Calculated properties

Compound, Space group, Functional, Shear modulus [GPa], Young's modulus [GPa]
Ca2Mg(PO4)2·2H2O, P-1, DFT-r2SCAN, 52, 131
La3Pd2Cu3, Cmcm, r2SCAN+rVV10, 18, 49
Hf3Fe2Si3, Cmcm, DFT (LDA), 106, 269
Nd2BC, C2/m, r2SCAN+D4, 26, 66
Ag2CrO2, P-3m1, DFT-r2SCAN, 44, 119
Th3AsTe3, P21/m, r2SCAN+rVV10, 28, 71
Ni-diopside (CaNiSi2O6), -, DFT-r2SCAN, 69, 176
RbAgO2, Cmcm, DFT-r2SCAN, 14, 36
FeCo4Al, C2/m, r2SCAN+rVV10, 104, 264
RuZnB, Fddd, r2SCAN+rVV10, 37, 104
Pb7HfSn8Te16, C2/m, r2SCAN+rVV10, 17, 45
ThAlGe, I41md, DFT-r2SCAN, 40, 107
NdGaSi2O7, P21/c, r2SCAN+rVV10, 78, 203
Y2Pd5Au5, C2/m, DFT-r2SCAN, 40, 110
zinc rhodate spinel, -, DFT-r2SCAN, 63, 171
Mg5CdO6, C2/m, DFT-r2SCAN, 108, 265